Calculated properties

compound; space group; case; method; remark; ⁶⁹Ga nuclear quadrupole coupling eQV_zz/h [MHz]; N↑ − N↓ in the atom's Voronoi cell [electrons]
wurtzite GaN; P63mc; As on N's site next to Fe on Ga's site, charge +2, spin 5/2, about Cs symmetry, nucleus: Ga with 3 N at 1.89 to 1.90 Å and 1 As at 2.42 Å, 4.0 Å from the atom with the most spin, mean of 2 alike; r2SCAN on HSE06 geometries; "a state with opposed spins is lower; not HSE06's ground state; not a gapped ground state in this method"; 43.6; 0.030
β-Ga2O3; C2/m; Ca on Ga's site next to Cl on O's site, charge +1, spin 1/2, on the O site with 3 Ga at a mean 1.91 Å and the Ga site with 6 O at a mean 2.00 Å, about C1 symmetry, nucleus: Ga with 6 O at 1.92 to 2.07 Å, 2.07 Å from the atom with the most spin; DD-PBE0 on HSE06 geometries; -; 15.6; -0.006